formula	case	functional	remark	number of conduction electrons per impurity atom
heavily Sb-doped 4H-SiC (P6_3mc) with 2.08% substitution on the C sublattice (1.0×10²¹ cm⁻³)	periodic array of neutral dopants, site beside 4 Si (hexagonal), at the undoped r2SCAN lattice, site symmetry 3m, no spin-orbit coupling	HSE06 on r²SCAN geometries	not checked against measurements; another form is close in energy, and other methods may prefer it	1
Te-doped Ge (Fd-3m, 8.1×10²⁰ cm⁻³, 1.85 at.% substitutional Te)	periodic array of neutral dopants, at the undoped r2SCAN lattice, no spin-orbit coupling, conduction band edge taken at L	r²SCAN	not checked against measurements	2